First-principles data

Calculations on an N atom (bonded to 2 C and Zr; one of 2 alike) of intact adsorbed Zr(NMe2)4 on Ru(0001), with a quarter layer of O in hcp hollows (2×2) (coverage 0.99 per nm²) with r2SCAN on r2SCAN+rVV10 geometries yield a ground-state Bader charge of N of -1.26 e.
Calculations on Zn on Ga's site in wurtzite GaN (P63mc) (charge -1) with r²SCAN yield an average net Bader charge of 4 nitrogen atoms at a distance of 2.0 Å from the defect centre of -1.60 e and an average net Bader charge of 11 gallium atoms at a distance of 3.2 Å from the defect centre of 1.61 e.
With r²SCAN, we obtain for B on Al's site next to O on N's site in wurtzite AlN (P63mc) (charge +1) an average net Bader charge of 3 nitrogen atoms at a distance of 2.1 Å from the defect centre of -2.34 e, an average net Bader charge of 3 aluminum atoms at a distance of 2.5 Å from the defect centre of 2.42 e, a Q_Al (Bader, single atom at r = 2.8 Å from the defect centre) of 2.40 e, an average net Bader charge of 2 aluminum atoms at a distance of 3.1 Å from the defect centre of 2.40 e, an average net Bader charge of 2 aluminum atoms at a distance of 3.6 Å from the defect centre of 2.40 e and an average net Bader charge of 2 nitrogen atoms at a distance of 3.8 Å from the defect centre of -2.39 e.
With r2SCAN on r2SCAN+rVV10 geometries, we obtain for a surface N atom (bonded to H and Si, and to Hf of the adsorbate; 0.1 Å above the adsorbate-free surface's top heavy atom; one of 2 alike) beside the adsorbed product of the step N-H* + N-Hf(NEtMe)3* → (N)2Hf(NEtMe)2* + HNEtMe (earlier: Hf(NEtMe)4 binds at N-H and loses NEtMe as HNEtMe) on (0001)-oriented β-Si3N4 with surface concentrations of 6.0 × 10¹⁴ NH2/cm² and 6.0 × 10¹⁴ NH/cm² (adsorbate coverage of 0.67 per nm²) (remark: the product may have lower forms) a ground-state Bader charge of N of -1.78 e and an atoms-in-molecules (AIM) charge on N with the core vacancy present and its charge counted of -1.46 e.
With r2SCAN on r2SCAN+rVV10 geometries, we obtain for an N atom (bonded to O, and to 2 Si and Ti of the surface) of intact adsorbed NO on clean C54 TiSi2(001) surface (adsorbate coverage of 0.64 per nm²) (remark: the thin slab distorts; the surface is metastable, as it has a lower form; at best metastable, as a reacted form is lower) a ground-state Bader charge of N of -1.24 e, an atoms-in-molecules (AIM) charge on N with the core vacancy present and its charge counted of -1.07 e and an extra electrons in the adsorbate's Bader volumes with the core hole relative to the ground state (overestimate of charge transfer) of 0.65.
With r²SCAN, we obtain for an N atom (bonded to 4 Ti at 1.85 to 2.43 Å; 2.2 Å from the defect's centre; 0.4 Å into the electrode from the electrode's outer plane that the polarization points towards) at interstitial O (2.6 Å into the electrode from the electrode's outer plane that the polarization points towards) in a stack of orthorhombic Hf0.5Zr0.5O2 sandwiched between two TiN(111) electrodes with 5.6 extra O/nm² (remark: one small model of the interface; the oxide has a head-to-head domain wall) a ground-state Bader charge of N of -1.54 e.
Calculations on an added N atom (bonded to 1 Ti at 1.88 Å and 2 Hf at 2.10 to 2.12 Å; 2.1 Å into the amorphous HfO2 from the electrode's outer plane) at interstitial N (2.1 Å into the amorphous HfO2 from the electrode's outer plane) in a stack of MIM capacitor with TiN(001) electrodes, amorphous HfO2 and amorphous SiO2 dielectrics and 1.7 added O per nm² with r²SCAN (remark: one small model of the interface; includes a wider rearrangement of the stack) yield a ground-state Bader charge of N of -1.62 e and a core-hole-induced increase in on-site electron occupation for bands within about 1 eV of EF of 0.00.
With r2SCAN on r2SCAN+rVV10 geometries, we obtain for an N atom (bonded to 2 C and Sn, and to Si of the surface; N-C 1.48 to 1.49 Å, N-Sn 2.33 Å, N-surface Si 1.94 Å) of intact adsorbed Sn(NMe2)4 on uncovered (111) face of CoSi2 with a terminal silicon–cobalt–silicon trilayer (adsorbate coverage of 0.91 per nm²) (remark: partly dissociated, with a bond stretched by over 18%; at best metastable, as a reacted form is lower) a ground-state Bader charge of N of -1.41 e, an atoms-in-molecules (AIM) charge on N with the core vacancy present and its charge counted of -1.28 e and an extra electrons in the adsorbate's Bader volumes with the core hole relative to the ground state (overestimate of charge transfer) of 0.56.
Calculations on an N atom (in C8H23HfN4; bonded to 2 C and Hf) of reacted Hf(NMe2)4 (split into C8H23HfN4 (on W) and H (on W)) on bare (110)-oriented tungsten surface (adsorbate coverage of 0.88 per nm²) with r2SCAN on r2SCAN+rVV10 geometries (remark: other products may be lower) yield a ground-state Bader charge of N of -1.29 e.
With r2SCAN on r2SCAN+rVV10 geometries, we obtain for an N atom (bonded to 2 C and Si, and to Al of the surface) of intact adsorbed SiMe3(NMe2) on bare Al(111) (coverage 0.91 per nm²) a ground-state Bader charge of N of -1.57 e.
Calculations on a defect pair of a substitutional nitrogen atom and a substitutional arsenic atom (N(Ge)–As(Ge)) in Ge-I (at the measured lattice, charge 0, atom: N with 3 Ge at 1.94 to 1.95 Å, part of the defect) with r²SCAN yield a ground-state Bader charge of N of -1.38 e.
With r2SCAN on r2SCAN+rVV10 geometries, we obtain for an N atom (in C2H7NOZr; bonded to 2 C and Zr, and to Zr of the surface) of the adsorbed product of the step (O)2Zr(NMe2)2* + H2O → (O)2Zr(NMe2)(OH)* + HNMe2 (earlier: Zr(NMe2)4 binds at O-H and loses NMe2 as HNMe2, then the grafted group loses NMe2 as HNMe2 to another O-H) on hydroxylated monoclinic ZrO2(-111), with 4.5 bridging OH per nm² (coverage 0.75 per nm²) (remark: the product may have lower forms) a ground-state Bader charge of N of -1.28 e, an atoms-in-molecules (AIM) charge on N with the core vacancy present and its charge counted of -1.21 e and an extra electrons in the adsorbate's Bader volumes with the core hole relative to the ground state (overestimate of charge transfer) of 0.28.
Calculations on an N atom (in C8H24N4Ta; bonded to 2 C and Ta, and to Ru of the surface; one of 2 alike) of reacted Ta(NMe2)5 (split into C8H24N4Ta (on Al and Ru), C2H5N (on Al and Ru) and H (on Ru)) on bare RuAl(110) surface (adsorbate coverage of 1.00 per nm²) with r2SCAN on r2SCAN+rVV10 geometries (remark: other products may be lower) yield a ground-state Bader charge of N of -1.18 e, an atoms-in-molecules (AIM) charge on N with the core vacancy present and its charge counted of -1.17 e, an extra electrons in the adsorbate's Bader volumes with the core hole relative to the ground state (overestimate of charge transfer) of 0.72 and an initial-state N 1s CLS range over like atoms (max − min) of 0.10 eV.
With r2SCAN on r2SCAN+rVV10 geometries, we obtain for a surface N atom (bonded to H and Si, and to Mo of the adsorbate; donating an H bond to N; 0.1 Å below the adsorbate-free surface's top heavy atom) beside the adsorbed product of the step N-H* + MoO2Cl2 → N-MoO2Cl* + HCl on Si(100)-(2×1) with every dimer capped by one NH2 and one H, the NH2 groups aligned on one side of the row (adsorbate coverage of 0.85 per nm²) (remark: the product may have lower forms) a ground-state Bader charge of N of -1.60 e and an atoms-in-molecules (AIM) charge on N with the core vacancy present and its charge counted of -1.40 e.
With r2SCAN on r2SCAN+rVV10 geometries, we obtain for an N atom (bonded to N and C, and to Al of the surface) of intact adsorbed benzotriazole on bare NiAl(110) (coverage 1.08 per nm²) a ground-state Bader charge of N of -0.89 e, an atoms-in-molecules (AIM) charge on N with the core vacancy present and its charge counted of -0.97 e and an extra electrons in the adsorbate's Bader volumes with the core hole relative to the ground state (overestimate of charge transfer) of 0.92.
Calculations on an N atom (bonded to 2 H and C, and to Al of the surface) of intact adsorbed MeNH2 on amorphous Al2O3 with a surface OH density of 7.2 nm⁻² (adsorbate coverage of 0.90 per nm²) with r2SCAN on r2SCAN+rVV10 geometries (remark: one small patch, and a learned potential made the glass; the surface is metastable, as it has a lower form) yield a ground-state Bader charge of N of -1.29 e, an atoms-in-molecules (AIM) charge on N with the core vacancy present and its charge counted of -1.25 e and an extra electrons in the adsorbate's Bader volumes with the core hole relative to the ground state (overestimate of charge transfer) of 0.12.
With r2SCAN on r2SCAN+rVV10 geometries, we obtain for an N atom (in C10H28N5Ta; bonded to H, 2 C and Ta) of reacted Ta(NMe2)5 (split into C10H28N5Ta (on Ir and O) and 2 × H (on Ir)) on Ir(111), with a quarter layer of O in fcc hollows (2×2) (coverage 0.98 per nm²) (remark: other products may be lower) a ground-state Bader charge of N of -1.19 e, an atoms-in-molecules (AIM) charge on N with the core vacancy present and its charge counted of -1.22 e and an extra electrons in the adsorbate's Bader volumes with the core hole relative to the ground state (overestimate of charge transfer) of 0.46.
Calculations on an N atom (in C8H25HfN4; bonded to 2 C and Hf; one of 2 alike) of reacted Hf(NMe2)4 (turned into C8H25HfN4 (with H from the slab, on Hf and O)) on amorphous HfO2 with a surface OH density of 6.7 nm⁻² (adsorbate coverage of 0.84 per nm²) with r2SCAN on r2SCAN+rVV10 geometries (remark: one small patch, and a learned potential made the glass; other products may be lower) yield a ground-state Bader charge of N of -1.31 e, an atoms-in-molecules (AIM) charge on N with the core vacancy present and its charge counted of -1.20 e and an extra electrons in the adsorbate's Bader volumes with the core hole relative to the ground state (overestimate of charge transfer) of 0.13.
With r²SCAN, we obtain for an extra N atom in amorphous Ti37Al27C36 (in one cell, at the most stable site, with nearby atoms Al 1.92, Al 1.93, Ti 2.13, Ti 2.15, Ti 2.20 Å away) (remark: a learned potential made the glass) a Bader charge on N of -2.09 e, a N partial volume (approx.) of 4.3 Å³ and a largest displacement of any host atom (here Al) of 0.45 Å.
With r2SCAN on r2SCAN+rVV10 geometries, we obtain for an N atom (bonded to 2 C and Si, and to Rh of the surface) of intact adsorbed SiMe3(NMe2) on bare (111)-oriented rhodium surface (adsorbate coverage of 1.01 per nm²) a ground-state Bader charge of N of -1.38 e, an atoms-in-molecules (AIM) charge on N with the core vacancy present and its charge counted of -1.28 e and an extra electrons in the adsorbate's Bader volumes with the core hole relative to the ground state (overestimate of charge transfer) of 0.47.
With r2SCAN on r2SCAN+rVV10 geometries, we obtain for an N atom (in C3H10N, which has no bond to the surface; bonded to H and 3 C; donating an H bond to O) of reacted NMe3 (turned into C3H10N (with H from the slab, with no bond to the surface)) on amorphous SiO2 with a surface OH density of 4.1 nm⁻² (adsorbate coverage of 0.69 per nm²) (remark: one small patch, and a learned potential made the glass; the surface is metastable, as it has a lower form; other products may be lower) a ground-state Bader charge of N of -1.18 e, an atoms-in-molecules (AIM) charge on N with the core vacancy present and its charge counted of -1.18 e and an extra electrons in the adsorbate's Bader volumes with the core hole relative to the ground state (overestimate of charge transfer) of 0.12.
Calculations on interstitial nitrogen diffusion in OsAl (#221) (highest saddle point along the three-dimensional migration path, N adjacent to 3 Al and 2 Os) with r²SCAN yield a Bader charge on N of -1.47 e and a V_Bader(N) of 9.6 Å³.
Calculations on an N atom (bonded to 2 C and Si; one of 3 alike) of gaseous tris(dimethylamino)silane (SiH(NMe2)3) (molecule in vacuo) with r2SCAN on r2SCAN+rVV10 geometries yield a ground-state Bader charge of N of -1.55 e and an atoms-in-molecules (AIM) charge on N with the core vacancy present and its charge counted of -1.32 e.
Calculations on a defect pair of an interstitial hydrogen atom and a vacancy on the boron sublattice (H(i)–V(B)) in BN (#216) (charge -2, atom: N with 3 B at 1.47 to 1.48 Å, 1.7 Å from the defect) with r²SCAN yield a ground-state Bader charge of N of -2.20 e and a Bader charge difference Δq of N (defective minus pristine crystal) of -0.01 e.